According to DFT-PBEsol, tetragonal InGaAsBi (space group P-4m2) has a C33 of 69.21 GPa, a C44 of 24.60 GPa, a Poisson's ratio ν_H in the Hill approximation of 0.313, a longitudinal wave velocity of the polycrystalline aggregate of 3.384 km/s, a S-wave velocity of the polycrystalline material of 1.766 km/s and a Debye temperature derived from elastic moduli of 189.7 K. At the DFT-r2SCAN level, orthorhombic ordered Al0.25Ga0.75P0.5As0.25Sb0.25 (space group Pmm2) shows a ΔH_f of -0.4 eV/atom. At the DFT-PBEsol level, tetragonal Mg3Co2Ga (space group P4/mmm) shows a ΔH_f of 0.1 eV/atom. At the TASK level, CdZnTe2 (space group R3m) (+2.25% shear strain between [1-100] and [0001]) shows a calculated direct band gap of 1.968 eV. According to PET-OMat-S (machine-learned potential), monoclinic In4Sn (space group C2/m) ((001)-plane biaxial strain: -1.5%) has a volume per atom of 27 Å^3/atom. According to DFT-r2SCAN, NbO (space group Pm-3m) (+1% uniaxial strain along [111], other dimensions held) has an average nearest-neighbor distance of 2.116 Å, a smallest first-neighbour distance of niobium of 2.116 Å and a distance from niobium to the furthest atom in its first coordination sphere of 2.116 Å. At the DFT-PBEsol level, tetragonal SrCdF4 (space group I4_1/a) shows a ΔH_f of -3.0 eV/atom. At the DFT-HSE06 level, cubic Rh2ZnGe (space group Fm-3m) shows a density of states within about 0.2 eV of the Fermi energy of 0.279 states/eV per atom and a Fermi velocity averaged over the Fermi surface of 6.053 10⁵ m/s. At the HSE06+SOC level, monoclinic Cs2PuBrCl5 (space group Cm) shows a magnetization M of 0.4 μ_B/atom. At the optB88-vdW level, monoclinic Sr2SnPbSi (space group Pm) ((010)-plane biaxial strain: +2.4%) shows a calculated bandgap of 0.0 eV. At the DFT-PBEsol level, monoclinic Ga4NP2As (space group Cm) ((001)-plane biaxial strain: +1.2%) (remark: without LO-TO splitting) shows an ω_max(Γ) of 550 1/cm. According to DFT-PBEsol, rhombohedral LaLuFe2O6 (space group R32) has a density of states within about 0.4 eV of the Fermi energy of 0.550 states/eV per atom, a spin polarization around the Fermi energy of -62.49 % and a maximum local spin moment of 2.461 μ_B. At the DFT-r2SCAN level, trigonal Ba2BO3Br (space group P321) shows a frequency of the highest optical mode at Γ in the computed cell of 1226 1/cm. According to HSEsol, FeMn4Ge3 (space group P4/mmm) has a density of states within about 0.2 eV of the Fermi energy of 0.380 states/eV per atom, a spin polarization around the Fermi energy of -32.53 % and a maximum local spin moment of 4.356 μ_B. At the DFT-r2SCAN level, tetragonal BaCuGa (space group P4/nmm) (lattice fixed to that of BaPdGa) shows a ρ_0λ along c of 62.30 10⁻¹⁶ Ω m². At the DFT-r2SCAN level, orthorhombic RbInBr3 (space group Imm2) shows a frequency of the highest optical mode at Γ in the computed cell of 230.5 1/cm. According to DFT (LDA), tetragonal ZnAl2SnBi4 (space group I-42m) has a density of states within about 0.2 eV of the Fermi energy of 0.071 states/eV per atom. According to DFT-PBEsol, cubic Na2SrOsO6 (space group Fm-3m) has a calculated bandgap of 0.8 eV. At the DFT-PBEsol level, orthorhombic SrZn2 (space group Imma) (lattice fixed to that of SrAl2) shows an electron-phonon resistivity at 300 K of 56 μΩ cm. At the DFT-HSE06 level, monoclinic ordered Mg0.25Zn0.75Se0.25S0.25Te0.5 (space group Pm) shows a calculated bandgap of 1.9 eV. According to BLYP, NaCl-type barium monotelluride (under 0.5 GPa) has a directionally averaged hole effective mass (harmonic mean) of 0.375 m_0. According to r2SCAN-L, Sc3AuGa3Si2 (space group P-62m) has a density of states within about 0.2 eV of the Fermi energy of 0.559 states/eV per atom. At the DFT-PBEsol level, orthorhombic ordered SrRu2Si1.5Ge0.5 (space group Amm2) shows a volume per atom of 18 Å^3/atom. At the PBEsol+DMFT level, V2Te (space group P4/nmm) shows a largest screened d-shell local moment in the paramagnetic phase of 0.335 μ_B, a maximum equal-time d-shell moment of 1.949 μ_B and a quasi-particle mass in units of the bare band mass of 1.320. At the DFT (LDA) level, monoclinic CsInI2 (space group C2/c) (remark: doubtful: it relaxed to a cell whose proportions differ from the given one's by over 8%) shows a directionally averaged hole effective mass (harmonic mean) of 0.460 m_0. According to DFT-r2SCAN, trigonal Sr3SSe2 (space group P-3m1) has a cell parameter a of 4.384 Å, a c of 10.75 Å, a ρ_calc of 4.204 g/cm^3 and an average nearest-neighbor distance of 3.090 Å. According to DFT-r2SCAN, MgCN2 (space group R-3m) (at 16 GPa) has a volume per atom of 10 Å^3/atom. According to r2SCAN+D3(BJ)+SOC, AlIn3Te8 (space group Cm) (remark: doubtful: it includes the strain energy of another functional's geometry) has a ΔH_f of -0.3 eV/atom. At the DFT-PBEsol level, Na3BiS4 (space group I-43m) shows a C44 of 6.21 GPa, a Poisson's ratio ν_H in the Hill approximation of 0.341, a longitudinal wave velocity of the polycrystalline aggregate of 3.103 km/s, a S-wave velocity of the polycrystalline material of 1.526 km/s and a Debye temperature derived from elastic moduli of 179.8 K. At the PET-OMAD-S (machine-learned potential) level, rhombohedral ordered In0.75Ga0.125Al0.125As (space group R3m) shows an arithmetic mean of the Voigt and Reuss shear moduli of 26.08 GPa, a Young's modulus (Voigt–Reuss–Hill average) of 67.51 GPa, a C11 of 94.90 GPa, a C12 of 36.81 GPa, a C13 of 31.31 GPa and a C33 of 103.8 GPa. At the SevenNet-l3i5 (machine-learned potential) level, cubic V4GeTe8 (space group F-43m) shows a volume per atom of 27 Å^3/atom. At the WC level, ZnCdSn3O8 (space group Cm) (remark: doubtful: the cell and its end members may not have kept one structure) shows a ΔE_mix vs. C2/m Cd2Sn3O8 and C2/m Zn2Sn3O8 of 7.109 meV/atom.